Simulation summary

| Formula | Space group | Case | Functional | Remark | Result |
|---|---|---|---|---|---|
| dissociative electron attachment to gas-phase Ni(PF3) giving PF3⁻ and Ni | - | - | ωB97M-V//ωB97X-D3(BJ) | not checked against measurements; unsure, as CCSD(T) disagrees; the double hybrid and the other functionals disagree | 0 K thermochemical limit for the reaction 1.50 eV |
| elementary step CH2CHC* + * → CHCHC* + H* on Ni(111) | - | - | optB88-vdW//rev-vdW-DF2 | the same calculation in rev-vdW-DF2 missed its lab check | Ea from the adsorbed reactant 0.64 eV |
| AlRu | Pm-3m | freestanding 2.32-nm-thick (110)-oriented thin film, 11 atomic layers thick, [001] transport direction, T = 300 K | PBEsol + non-self-consistent spin-orbit coupling on rescaled r²SCAN geometries | not checked against measurements; functionals differ widely on its moments | ballistic conductance per unit width at E − EF = -0.2 eV 34.5 G₀/nm; ballistic conductance per unit width at E − EF = -0.1 eV 35.0 G₀/nm; ballistic conductance per unit width at E − EF = +0.1 eV 33.0 G₀/nm; ballistic conductance per unit width at E − EF = +0.2 eV 30.6 G₀/nm |
| the reaction CHCCHCCH* → CHCCHCC* + H* on Al/Ir-terminated IrAl(110) | - | - | r²SCAN+rVV10//rev-vdW-DF2 | the same calculation in rev-vdW-DF2 missed its lab check; a much lower path may exist | Ea from the adsorbed reactant 1.31 eV |
| the gas-phase dissociative ionization e⁻ + Ru(iPrCp)2 → Ru(iPrCp) + iPrCp⁺ (rearranged) + 2 e⁻ | - | - | r²SCAN-D4//ωB97X-D3(BJ) | not checked against measurements | 0 K thermochemical limit for the reaction 12.91 eV |
| mitrofanovite Pt3Te4 | - | relaxed using the r2SCAN functional | GGA-PBEsol | without dispersion, so weakly bound layers or chains may lie too far apart | ρλ along the a axis at constant λ 16.6 ×10⁻¹⁶ Ω m²; product of bulk resistivity and electron mean free path for current along c, with constant mean free path 41.7 ×10⁻¹⁶ Ω m²; ρλ product (constant mean free path, from the direction-averaged conductivity) 20.8 ×10⁻¹⁶ Ω m² |
| amorphous indium gallium zinc oxide with an atomic ratio of In:Ga:Zn = 3:1:2 | - | Zn atom (bonded to 6 O; to 4 O without the defect; 2.42 Å from the defect) at interstitial H (charge +1; as a hydroxyl; nearest metals Zn at 2.4 Å, In at 2.5 Å, Ga at 2.6 Å, Ga at 2.9 Å and In at 2.9 Å) | LAK on r²SCAN geometries | such values missed their lab check; a learned potential made the glass; includes a lasting rearrangement of the glass; the sign means little, as η is near 1 | electric quadrupole interaction constant C_Q(⁶⁷Zn) -18.2 MHz |
| HfO2:Lu,Ta (12.5 and 12.5 cat%, respectively) in the monoclinic P21/c phase | - | fully relaxed, single Hf24Lu4Ta4O64 SQS | GGA-PBEsol | - | average clamped static dielectric constant 19.1; lowest eigenvalue of the clamped static dielectric tensor 15.5; intermediate principal static dielectric constant at constant strain 19.7; ε_max^S (static, largest principal value) 22.0 |
| Si(001) surface with a 2×1 surface unit cell and H termination | - | reaction Ge2H6(g) + H* → GeH3* + GeH4(g) (exchange with a surface group; the molecule's Ge atom gives one of its own H atoms to the leaving group, and takes the surface's) at a surface Ge atom next to Ge, slab model with a 2.36 nm² lateral cell | r²SCAN+rVV10 | not checked against measurements | energy of adsorption before reaction, with negative values for bound states -0.35 eV; reaction energy from separated reactants to separated products -0.27 eV; energy change from separated reactants to products still adsorbed on the surface -0.47 eV; desorption energy E_des (gaseous product) 0.20 eV |
| YAl3 | P63/mmc | Y-rich by 0.2 at.% | r²SCAN + transition-state theory with r²SCAN vibrations | this method missed its lab check on diffusion in compounds; a lower path may exist | activation energy for net-transport (non-tracer) diffusion of whole formula units along the c axis at 300 °C 1.79 eV; common logarithm of the c-axis net-transport diffusivity (not the tracer value) of whole formula units in cm²/s at 100 °C -26.7; common logarithm of the c-axis net-transport diffusivity (not the tracer value) of whole formula units in cm²/s at 300 °C -18.2; common logarithm of the c-axis net-transport diffusivity (not the tracer value) of whole formula units in cm²/s at 400 °C -15.9; D0,c(formula unit), net transport, not tracer 0.003 cm²/s; pressure-derived activation volume Va of the formula-unit mass-transport diffusivity (non-tracer), along [001] 0.75 atomic volumes |
| the reaction SiH4* → SiH3* + H* on Co/Si-terminated CoSi(100) precovered with 8.5 Cl per nm² | - | 1.17 nm² cell | harmonic transition-state theory on RPBE//rev-vdW-DF2 | the surface itself rearranges; the reactant is unbound in this method, so this means little | log10 of the forward rate constant in s⁻¹ at 200 °C -6.9; log10 of the forward rate constant in s⁻¹ at 300 °C -3.9; log10 of the forward rate constant in s⁻¹ at 400 °C -1.8 |
| dissociative attachment (e + CoO → Co⁻ + O, gas phase) | - | - | PBE0-D3(BJ)//ωB97X-D3(BJ) | not checked against measurements | 0 K thermochemical limit for the reaction 3.03 eV |
| Cu | Fm-3m | Ru impurity on the (100) surface, surface: vicinal (9 -1 1) (no reconstruction), step-edge direction: [011], terrace width: 11.4 Å, coverage: 1 Ru per 7.6 Å of step | GGA-PBEsol | not checked against measurements | step-edge binding energy Eb (most favourable terrace site to most favourable step site, positive for attraction to the step) 0.48 eV; change in step formation energy per unit length when Ru moves from a terrace site to a step site -64 meV/Å; dilute-limit Boltzmann estimate of log10(best step site occupancy/best terrace site occupancy) at 25 °C 8.1; dilute-limit Boltzmann estimate of log10(best step site occupancy/best terrace site occupancy) at 200 °C 5.1; dilute-limit Boltzmann estimate of log10(best step site occupancy/best terrace site occupancy) at 400 °C 3.6 |
| Cl-covered Pt(111) at a coverage of 3.7 Cl atoms/nm², starting from the clean surface | - | removal of one surface atom as Pt(g), periodic surface cell, 0.80 nm² in area | r²SCAN+rVV10 | not checked against measurements; an upper bound | lowest removal energy found among the sites, with any ligands supplied by the surface 6.58 eV |
| Si (Fd-3m) with Al on 1.56% of the Si sites (7.7×10²⁰ cm⁻³) | - | periodic array of neutral dopants, at the undoped r2SCAN lattice, no spin-orbit coupling | TASK on r²SCAN geometries | the same calculation in HSE06 missed its lab check | hole effective mass from the plasma frequency 0.340 mₑ; bare plasma frequency ωp 1.77 eV |
| amorphous In-Zn mixed oxide with a molar In-to-Zn ratio of 1:1 | - | O atom (bonded to 3 In and 1 Zn; 3.66 Å from the defect) at interstitial H (charge -1; as a hydroxyl; nearest metals In at 2.3 Å, In at 2.7 Å, Zn at 2.8 Å, In at 2.8 Å and Zn at 3.0 Å) | r²SCAN | such values missed their lab check; a learned potential made the glass; it may ionize in a larger cell; metals trap two of the electrons, and in HSE06 such forms are almost never as stable as charge +1; includes a lasting rearrangement of the glass | ¹⁷O quadrupole coupling C_Q (eQV_zz/h) 2.34 MHz; η (EFG) 0.85 |